Calculated properties

Calculations on the γ-line for a rigid shift of 1/2[1-11] on the (110) plane of MoSi₂ (I4/mmm) (glide-plane interlayer distance 2.33 Å, stretched 3% perpendicular to the slip plane, enthalpy at that constant normal stress) with LDA on r²SCAN geometries (remark: not checked against measurements) yield a unstable stacking fault energy (relaxed only along the normal) of 2111 mJ/m².
With PBEsol on r²SCAN geometries, we obtain for the γ-line for a rigid shift of 1/2[1-10] on the (111) plane of GaP (F-43m) (shuffle set) (remark: not checked against measurements) a unstable stacking fault energy (relaxed only along the normal) of 1381 mJ/m².
With DFT (r2SCAN), we obtain for the γ-line for a rigid shift of 1/2[1-11] on the (110) plane of AlRu (Pm-3m) (ε_⊥ = −3% (tension positive), energies as enthalpies at the resulting constant normal stress) (remark: not checked against measurements; this method probably overstates the magnetism) a unstable stacking fault energy (relaxed only along the normal) of 1357 mJ/m², a fraction of the slip at the energy's maximum (relaxed only along the normal) of 0.54, a greatest restoring stress (relaxed only along the normal) of 16.14 GPa and a fault energy after the whole slip (relaxed only along the normal) of 904 mJ/m².
Calculations on the γ-line for a rigid shift of 1/2[1-11] on the (110) plane of WSi₂ (I4/mmm) (interlayer gap 2.20 Å at the cut, pre-compressed by 3% along the slip-plane normal, stress held constant and its work counted) with LDA on r²SCAN geometries (remark: not checked against measurements) yield a unstable stacking fault energy (relaxed only along the normal) of 2707 mJ/m².
Calculations on the γ-line for a rigid shift of 1/6[11-2] on the (111) plane of SiC (F-43m) (twinning GSFE path, glide set, starting from a crystal with an intrinsic stacking fault on the adjacent plane) with PBEsol on r²SCAN geometries (remark: not checked against measurements) yield a unstable stacking fault energy (relaxed only along the normal, relative to the perfect crystal) of 2895 mJ/m² and a fault energy after the whole slip (relaxed only along the normal, relative to the perfect crystal) of -24.1 mJ/m².
Calculations on the γ-line for a rigid shift of 1/2[1-10] on the (111) plane of C (Fd-3m) (shuffle plane, p-type with a carrier density of 10×10²⁰ cm⁻³) with LDA on r²SCAN geometries (remark: not checked against measurements) yield a unstable stacking fault energy (relaxed only along the normal) of 9818 mJ/m².
With DFT (r2SCAN), we obtain for slip by 1/3[-12-10] on (10-10) in BeO (P63mc) (between atomic planes 1.51 Å apart, under 3% compressive strain along the plane's normal, counting the work against that constant stress) (remark: not checked against measurements) a unstable stacking fault energy (also relaxed sideways) of 3027 mJ/m² and a fraction of the slip at the energy's maximum (also relaxed sideways) of 0.5.
With DFT (r2SCAN), we obtain for the γ-line for a rigid shift of 1/2[1-10] on the (111) plane of AuCu₃ (Pm-3m) (glide-plane interlayer distance 2.22 Å, stretched 3% perpendicular to the slip plane, enthalpy at that constant normal stress) (remark: not checked against measurements) a unstable stacking fault energy (also relaxed sideways) of 230 mJ/m² and a fraction of the slip at the energy's maximum (also relaxed sideways) of 0.72.
Calculations on the γ-line for a rigid shift of 1/2[1-10] on the (110) plane of PbS (Fm-3m) with HSE06 on r²SCAN geometries (remark: not checked against measurements; the crystal is soft or unstable, so it depends on the cell's height) yield a unstable stacking fault energy (relaxed only along the normal) of 310 mJ/m².
With RPBE on r²SCAN geometries, we obtain for slip by 1/3[-12-10] on (10-10) in Ru (P63/mmc) (under 3% tensile strain along the plane's normal, counting the work against that constant stress) (remark: not checked against measurements) a unstable stacking fault energy (relaxed only along the normal) of 766 mJ/m².
Calculations on slip by 1/6[-1-12] on (111) in TiN (Fm-3m) with DFT (r2SCAN) (remark: not checked against measurements) yield a unstable stacking fault energy (relaxed only along the normal) of 1673 mJ/m², a fraction of the slip at the energy's maximum (relaxed only along the normal) of 0.6, a greatest restoring stress (relaxed only along the normal) of 26.73 GPa and a fault energy after the whole slip (relaxed only along the normal) of 1082 mJ/m².
Calculations on [010](001) slip in TiSi (Pnma) (interplanar spacing at the slip plane 1.28 Å, lattice parameters b < c < a) with PBEsol on r²SCAN geometries (remark: not checked against measurements) yield a unstable stacking fault energy (relaxed only along the normal) of 3183 mJ/m².
With PBEsol on r²SCAN geometries, we obtain for the γ-line for a rigid shift of 1/2[1-10] on the (111) plane of ScAl₃ (Pm-3m) (interplanar spacing at the slip plane 2.38 Å, 2% biaxial compressive strain in the slip plane) (remark: not checked against measurements) a unstable stacking fault energy (relaxed only along the normal) of 978 mJ/m² and a fault energy after the whole slip (relaxed only along the normal) of 564 mJ/m².
With DFT (r2SCAN), we obtain for the γ-line for a rigid shift of 1/3[1-100] on the (0001) plane of Hf (P6₃/mmc) (ε_⊥ = −3% (tension positive), energies as enthalpies at the resulting constant normal stress) (remark: not checked against measurements; this method probably overstates the magnetism) a unstable stacking fault energy (relaxed only along the normal) of 582 mJ/m², a fraction of the slip at the energy's maximum (relaxed only along the normal) of 0.65, a greatest restoring stress (relaxed only along the normal) of 7.64 GPa and a fault energy after the whole slip (relaxed only along the normal) of 411 mJ/m².
Calculations on the γ-line for a rigid shift of 1/3[2-1-10] on the (0001) plane of GaAs (P6₃mc) (shuffle set) with HSE06 on r²SCAN geometries (remark: not checked against measurements; the cell has little or no gap) yield a unstable stacking fault energy (also relaxed sideways) of 1255 mJ/m².
With HSE06 on r²SCAN geometries, we obtain for slip by 1/2[1-10] on (111) in Si (Fd-3m) (in the shuffle set, under 2% compressive biaxial strain in the plane) (remark: not checked against measurements) a unstable stacking fault energy (also relaxed sideways) of 1754 mJ/m².